DFT results

| formula | space group | functional | E_form [eV atom⁻¹] |
|---|---|---|---|
| SrIrF5 | C2/c | r²SCAN | -2.66 |
| Mg4PdCu2 | R-3m | r²SCAN | -0.22 |
| BaGaSr | C2/m | r²SCAN | -0.31 |
| FeRuSi2 | P4/mmm | r²SCAN | -0.42 |
| AgAl2La8 | Immm | r²SCAN | -0.15 |
| Co3O16Te2Ti3 | Cm | r²SCAN+U | -1.87 |
| HfMn | Fd-3m | r²SCAN | -0.13 |
| BaBiCuP | P4/nmm | r²SCAN+rVV10 | -0.65 |
| Ca2PtZn6 | P-3m1 | r²SCAN | -0.42 |
| In5Mg2Rh | Cmcm | r²SCAN | -0.22 |
| BCaErO4 | Pnma | r²SCAN | -3.42 |
| GaIrNb6 | Pm-3 | r²SCAN | -0.38 |
| AgPuSeTe | C2/m | r²SCAN+rVV10 | -1.08 |
| Al3Pd | P2_1/m | r²SCAN | -0.46 |
| Al9BaPt | P6_3/mmc | r²SCAN | -0.39 |
| Au4BaSr | Immm | r²SCAN | -0.80 |